HSE06 hybrid DFT predicts that CuAl2-type Zr₂Ni (under uniaxial strain of +0.75% in the [110] direction) (remark: without LO-TO splitting) has an ω_max(Γ) of 206 1/cm.
HISS gives Ir₃Cu in P4/mmm (remark: without LO-TO splitting) an ω_max(Γ) of 248 1/cm.
DFT (PBEsol) gives HfFe₅ in F-43m (pressurized to 5 GPa) (remark: without LO-TO splitting) an ω_max(Γ) of 438 1/cm.
HISS predicts that Ti₂Se in P6₃/mmc (at the lattice parameters of Zr₂Se) (remark: without LO-TO splitting) has an ω_max(Γ) of 249 1/cm.